## a-In-Ga-O (cation ratio In:Ga = 2:1), O atom (neighbours In at 2.12 Å (which has 6 O), In at 2.15 Å (3 O), In at 2.19 Å (6 O); 3.67 Å from the defect) at an O vacancy (charge 0; the missing O was bonded to 4 In; nearest metals In at 1.8 Å, In at 2.1 Å, In at 2.3 Å, In at 2.7 Å and Ga at 3.7 Å)
LAK on r2SCAN geometries results
remark: such values missed their lab check; a learned potential made the glass; the sign means little, as η is near 1
¹⁷O quadrupole coupling constant (C_Q): -3.09 MHz
quadrupolar asymmetry: 0.91

## adsorbate-free Pt (111) facet, C atom (in C11H10Co2O5; bonded to H, C and Co, and to Pt of the surface) of the adsorbed product of the step CCTBA → CO* + C11H10Co2O5* (CCTBA dissociates at its Co-C bond), surface concentration Γ = 0.94 nm⁻²
r2SCAN ΔSCF on r2SCAN+rVV10 geometries results
remark: its lab check passed, but had no case like this; the program warned about the relaxation's electronic state; the product may have lower forms
C 1s core-level binding energy (CLBE, Fermi-level reference, aligned to one measured peak): 283.49 eV

## SiO2 on the Si3N4 substrate, N atom (bonded to 2 Si at 1.61 to 1.64 Å with an angle of 117°; 0.0 Å from the defect's centre; 4.4 Å into the amorphous Si3N4 from the interface) at an N dangling bond (backed by two Si) (charge -1; 4.4 Å into the amorphous Si3N4 from the interface) in a stack
HSE06 ΔSCF results
remark: atoms' shifts narrowly missed their lab check; one small model of the interface
ΔEB(N 1s) relative to the same atom in the defect-free system: -2.92 eV

## monoclinic HfO2 (space group P21/c), Ca on Hf's site next to a vacancy of O, on the O site with 3 Hf neighbours at a mean 2.08 Å, net spin 1 μB at charge -1 and 0 μB at charge -2, in a metastable form at charge -2
hybrid DFT (HSE06) results
remark: such energies were too low in their lab check
Franck-Condon photoionization energy for electron release from charge -2: 1.68 eV

## excess Sb atom in non-crystalline W50Si20N30, largest-void insertion with ionic relaxation, mean of the per-site values
RPBE on r2SCAN geometries results
remark: the same calculation in r2SCAN missed its lab check; a learned potential made the glass; a lower path may be missing; other atoms move most in some hops; single hops understate the barrier to diffusion
lowest barrier for a single hop: 1.51 eV

## V_O complex with 2 N replacing 2 neighboring O, near the a-HfO2/a-SiO2 interface, 1.2 Å from interface 1 on the amorphous HfO2 side
DFT (r2SCAN) results
remark: one site in one model; the same calculation in HSE06 missed its lab check
(-1/-2) charge transition level above the VBM of amorphous HfO2: 3.55 eV

## amorphous Ga2O3, 108 O atoms, defect-free, quenched sample 7
r2SCAN with semicore states results
remark: such values missed their lab check; a learned potential made the glass
all-site mean magnitude of C_Q (e²qQ/h) for ¹⁷O: 5.29 MHz
mean absolute ¹⁷O quadrupolar coupling constant C_Q over the 99 sites coordinated by 3 metal atoms: 5.48 MHz
mean absolute ¹⁷O quadrupolar coupling constant C_Q over the 7 sites coordinated by 4 metal atoms: 2.55 MHz

## Cu-for-Si substitution near the SiO2/Si(001) interface, 3.6 Å on the silicon side of interface no. 1
HISS results
remark: one site in one model
+1/0 trap level above the silicon valence band edge: 0.02 eV
0/-1 trap level above the silicon valence band edge: 0.50 eV
-1/-2 trap level above the silicon valence band edge: 1.36 eV